DD-r²SCAN gives Cu on Al's site in rhombohedral LaAlO3 (R-3c) (net spin 1 μB at charge +1 and 2 μB at charge 0) (remark: such values missed their lab check) a ħω_eff, charge state q = +1, along the +1/0 configuration coordinate of 38 meV, an E_rel (q = 0, from the q = +1 geometry) of 0.91 eV, a SHR in charge state 0, from the geometry of charge state +1 of 17, a ħω_eff, charge state q = 0, along the +1/0 configuration coordinate of 46 meV and a luminescence band width at 0 K for capture of an electron by the defect with charge +1 of 0.56 eV. DD-r²SCAN predicts that Be on Ga's site next to Sc on Ga's site in wurtzite GaN (P63mc) (net spin 1 μB at charge 0 and 0 μB at charge -1) (remark: such values missed their lab check) has a ħω_eff, charge state q = 0, along the 0/-1 configuration coordinate of 36 meV, an E_rel (q = -1, from the q = 0 geometry) of 1.13 eV, a SHR in charge state -1, from the geometry of charge state 0 of 24, a ħω_eff, charge state q = -1, along the 0/-1 configuration coordinate of 44 meV and a luminescence band width at 0 K for capture of an electron by the defect with charge 0 of 0.44 eV. HISS predicts that a gallium dopant on a silicon site in 3C-carborundum (net spin moment: 1 μB for charge 0, 0 μB for charge -1) (remark: such values missed their lab check) has a ħω_eff, charge state q = 0, along the 0/-1 configuration coordinate of 42 meV, an E_rel (q = -1, from the q = 0 geometry) of 0.56 eV, a SHR in charge state -1, from the geometry of charge state 0 of 9.4, a ħω_eff, charge state q = -1, along the 0/-1 configuration coordinate of 55 meV and a luminescence band width at 0 K for capture of an electron by the defect with charge 0 of 0.46 eV. DD-r²SCAN predicts that an yttrium dopant on a titanium site in anatase titania (net spin moment: 2 μB for charge +1, 1 μB for charge 0) (remark: the same atoms are lower as another defect; such values missed their lab check) has a ħω_eff, charge state q = +1, along the +1/0 configuration coordinate of 36 meV, an E_rel (q = 0, from the q = +1 geometry) of 1.56 eV, a SHR in charge state 0, from the geometry of charge state +1 of 36, a ħω_eff, charge state q = 0, along the +1/0 configuration coordinate of 39 meV and a luminescence band width at 0 K for capture of an electron by the defect with charge +1 of 0.60 eV. HSE06 predicts that a vacant zinc site in sphalerite zinc(II) selenide (net spin moment: 1 μB for charge +1, 0 μB for charge 0) (remark: the same atoms are lower as another defect; such values missed their lab check) has a ħω_eff, charge state q = +1, along the +1/0 configuration coordinate of 10 meV, an E_rel (q = 0, from the q = +1 geometry) of 0.32 eV, a SHR in charge state 0, from the geometry of charge state +1 of 22, a ħω_eff, charge state q = 0, along the +1/0 configuration coordinate of 13 meV and a luminescence band width at 0 K for capture of an electron by the defect with charge +1 of 0.19 eV. HSE06 predicts that an yttrium dopant on a zirconium site in hafnium zirconate (Pc, no. 7) (net spin moment: 1 μB for charge 0, 0 μB for charge -1) (remark: the same atoms are lower as another defect; such values missed their lab check) has a ħω_eff, charge state q = 0, along the 0/-1 configuration coordinate of 27 meV, an E_rel (q = -1, from the q = 0 geometry) of 1.33 eV, a SHR in charge state -1, from the geometry of charge state 0 of 37, a ħω_eff, charge state q = -1, along the 0/-1 configuration coordinate of 31 meV and a luminescence band width at 0 K for capture of an electron by the defect with charge 0 of 0.58 eV. r²SCAN gives a complex of a nitrogen dopant on an oxygen site and hydrogen in an interstitial position in bixbyite indium sesquioxide (spin-polarized, total moment 1 μB at charge state +3 and 0 μB at charge state +2, not the lowest-energy structure but a metastable one at charge state +3) (remark: it has rearranged away from the named sites; one charge is never the lowest (negative U); the pair isn't bound at some charges; one vibration describes it poorly; one charge would lose its carrier to a band; such values missed their lab check) a ħω_eff, charge state q = +3, along the +3/+2 configuration coordinate of 23 meV, a SHR in charge state +2, from the geometry of charge state +3 of 39, a ħω_eff, charge state q = +2, along the +3/+2 configuration coordinate of 28 meV and a luminescence band width at 0 K for capture of an electron by the defect with charge +3 of 0.45 eV. r²SCAN predicts that antisite indium on the phosphorus sublattice in zinc-blende indium(III) phosphide (net spin moment: 2 μB for charge +2, 3 μB for charge +1) (remark: the spin is unsure; such values missed their lab check) has a ħω_eff, charge state q = +2, along the +2/+1 configuration coordinate of 10 meV, an E_rel (q = +1, from the q = +2 geometry) of 0.27 eV, a SHR in charge state +1, from the geometry of charge state +2 of 17, a ħω_eff, charge state q = +1, along the +2/+1 configuration coordinate of 15 meV and a luminescence band width at 0 K for capture of an electron by the defect with charge +2 of 0.17 eV. r²SCAN predicts that a complex of a carbon dopant on a silicon site and a carbon dopant on a silicon site in beta-trisilicon tetranitride (P6₃/m, no. 176) (spin-polarized, total moment 1 μB at charge state +1 and 0 μB at charge state 0, not the lowest-energy structure but a metastable one at charge state 0) (remark: the pair isn't bound at some charges; such values missed their lab check) has a ħω_eff, charge state q = +1, along the +1/0 configuration coordinate of 75 meV, an E_rel (q = 0, from the q = +1 geometry) of 0.99 eV, a SHR in charge state 0, from the geometry of charge state +1 of 11, a ħω_eff, charge state q = 0, along the +1/0 configuration coordinate of 83 meV and a luminescence band width at 0 K for capture of an electron by the defect with charge +1 of 0.69 eV. r²SCAN gives a vacant arsenic site in zinc-blende aluminium arsenide (net spin moment: 1 μB for charge +2, 0 μB for charge +1) (remark: one charge is never the lowest (negative U); such values missed their lab check) a ħω_eff, charge state q = +2, along the +2/+1 configuration coordinate of 17 meV, an E_rel (q = +1, from the q = +2 geometry) of 0.61 eV, a SHR in charge state +1, from the geometry of charge state +2 of 33, a ħω_eff, charge state q = +1, along the +2/+1 configuration coordinate of 18 meV and a luminescence band width at 0 K for capture of an electron by the defect with charge +2 of 0.22 eV. r²SCAN predicts that a complex of a silicon dopant on an arsenic site and a vacant gallium site in zinc-blende gallium(III) arsenide (net spin moment: 0 μB for charge 0, 1 μB for charge -1) (remark: it has rearranged away from the named sites; the same atoms are lower as another defect; one charge is never the lowest (negative U); one vibration describes it poorly; such values missed their lab check) has a ħω_eff, charge state q = 0, along the 0/-1 configuration coordinate of 20 meV, a SHR in charge state -1, from the geometry of charge state 0 of 37 and a ħω_eff, charge state q = -1, along the 0/-1 configuration coordinate of 20 meV. HSE06 gives a scandium dopant on a hafnium site in hafnon (hafnium orthosilicate) (net spin moment: 1 μB for charge 0, 0 μB for charge -1) (remark: the same atoms are lower as another defect; such values missed their lab check) a ħω_eff, charge state q = 0, along the 0/-1 configuration coordinate of 30 meV, an E_rel (q = -1, from the q = 0 geometry) of 1.44 eV, a SHR in charge state -1, from the geometry of charge state 0 of 35, a ħω_eff, charge state q = -1, along the 0/-1 configuration coordinate of 36 meV and a luminescence band width at 0 K for capture of an electron by the defect with charge 0 of 0.64 eV. r²SCAN predicts that a complex of a vacant hafnium site and hydrogen in an interstitial position in monoclinic hafnium dioxide (P2₁/c, no. 14) (net spin moment: 1 μB for charge 0, 0 μB for charge -1) (remark: such values missed their lab check) has a ħω_eff, charge state q = 0, along the 0/-1 configuration coordinate of 22 meV, an E_rel (q = -1, from the q = 0 geometry) of 1.41 eV, a SHR in charge state -1, from the geometry of charge state 0 of 47, a ħω_eff, charge state q = -1, along the 0/-1 configuration coordinate of 26 meV and a luminescence band width at 0 K for capture of an electron by the defect with charge 0 of 0.51 eV. r²SCAN gives a complex of nitrogen on a lattice site and tin on a lattice site in α-germanium (net spin moment: 1 μB for charge 0, 0 μB for charge -1) (remark: one vibration describes it poorly; such values missed their lab check) a ħω_eff, charge state q = 0, along the 0/-1 configuration coordinate of 23 meV, a SHR in charge state -1, from the geometry of charge state 0 of 1.5 and a ħω_eff, charge state q = -1, along the 0/-1 configuration coordinate of 15 meV. HSE06 predicts that a manganese dopant on an yttrium site in C-type yttrium(III) oxide (Y sublattice position coordinated by 6 O atoms, mean separation 2.28 Å, total spin magnetization 4 μB (charge state +2), 3 μB (charge state +1)) (remark: the same atoms are lower as another defect; such values missed their lab check) has a ħω_eff, charge state q = +2, along the +2/+1 configuration coordinate of 31 meV, an E_rel (q = +1, from the q = +2 geometry) of 1.48 eV, a SHR in charge state +1, from the geometry of charge state +2 of 38, a ħω_eff, charge state q = +1, along the +2/+1 configuration coordinate of 35 meV and a luminescence band width at 0 K for capture of an electron by the defect with charge +2 of 0.62 eV. HSE06 gives Zn on Si's site next to interstitial Na in diamond cubic Si (Fd-3m) (net spin 1 μB at charge 0 and 0 μB at charge -1) (remark: such values missed their lab check) a ħω_eff, charge state q = 0, along the 0/-1 configuration coordinate of 18 meV, an E_rel (q = -1, from the q = 0 geometry) of 0.22 eV, a SHR in charge state -1, from the geometry of charge state 0 of 8.1, a ħω_eff, charge state q = -1, along the 0/-1 configuration coordinate of 27 meV and a luminescence band width at 0 K for capture of an electron by the defect with charge 0 of 0.17 eV.